First-principles data

Formula & Symmetry & System & experiment & Method & Remark & Result \\
\hline
(110)-oriented PtNiSi$_2$ surface & P4mm, #99 & 4.6 Å film & - & DFT (LDA) & - & mean NN distance 2.322 Å; slab thickness d between the centres of the outermost atoms 2.559 Å; separation of the closest pair of atoms 2.257 Å \\
CsRbO$_6$Cl$_2$ & R3m, #160 & - & - & DFT-PBE & - & Debye temperature from elastic wave velocities 151.9 K \\
omega-phase titanium & - & - & a = 4.625, c = 2.813 Å (ω, hexagonal, 298 K) & DFT-PBEsol & - & cell parameter a 4.514 Å; lattice parameter c 2.800 Å \\
PtZnAl$_4$ & - & slab cut parallel to the (100) plane, about 9 Å thick, with In for the outermost Al & - & DFT (LDA) & - & electron work function 4.5 eV \\
hcp Ag & P63/mmc & (10-10) surface, 9.9 Å film & Ag (Fm-3m): mean surface energy 1.14 J/m² (crystal-vapour) & DFT-r2SCAN & doubtful: it includes the strain energy of another functional's geometry & surface energy 0.9 J/m² \\
Cd$_3$ZnSSe$_3$ & R3m, #160 & V$_\text{Se}^{0}$ center, 32-atom cell, from the pure elements & - & DFT-PBE & - & formation energy E$_f$ 2.5 eV \\
(010)-oriented TiNbSi$_2$ surface & Immm, #71 & 8.9 Å film & - & rev-vdW-DF2 & - & electron work function 4.1 eV \\
As$_2$Se$_3$ (arsenic(III) selenide) & C2/m, #12 & - & As2Se3 (phase not stated): formation enthalpy -102.51 kJ/mol, or -0.21249 eV/atom (single crystal, 298.15 K) & rev-vdW-DF2 & - & E$_{form}$ -0.1 eV atom⁻¹ \\